With MACE-MPA-0 (machine-learned potential), we obtain for TiAl2BaO6 in R-3, rhombohedral (R-3 ordering, 33% unlike pairs) a formation energy of -3.08 eV per atom. With DFT-PBEsol, we obtain for Ni5FeAs in P4/mmm, tetragonal (7.5 GPa) a lattice constant a of 3.526 Å, a lattice constant c of 6.346 Å, a density of 8.927 g/cm³, a mean distance to the nearest neighbour of 2.344 Å, a shortest distance from Fe to its first shell of neighbours of 2.442 Å and a longest distance from Fe to its first shell of neighbours of 2.493 Å.